First-principles data

## polar tetragonal (P4mm) PbZr0.5Ti0.5O3(001) slab between the (001) faces of two short-circuited vanadium electrodes, 17 cation planes thick, ending in (Zr,Ti)O2, ordered alloy, bcc V strained to fit the film, abrupt single-domain model, at the interface that the polarization points toward
r2SCAN+rVV10 results
remark: not checked against measurements; the electrode is strained by up to 5.3%
areal density of Zr(film)–V(electrode) contacts: 15.7 per nm²
closest Zr(film)···V(electrode) contact: 2.79 Å
average contact length d_avg from zirconium in the film to vanadium in the electrode: 2.89 Å